Computed values

crystal; symmetry; functional; shear modulus [GPa]; tensile modulus [GPa]
Ga2SnBi2; I4/mmm; r2SCAN+rVV10; 12; 34